With r2SCAN meta-GGA, we obtain for Ti2TaGe6 [C222] a heat of formation of -0.3 eV/atom.
Calculations on Pb_Mo in Mo1 Ni7 [Fm-3m, #225] (1 in every 4 substituted) with DFT (PBEsol) yield a DOS near EF (about ±0.4 eV) of 1.332 states/eV per atom, a degree of spin polarisation around EF of -23.14 % and a maximum spin magnetic moment on a single atom of 0.747 Bohr magnetons.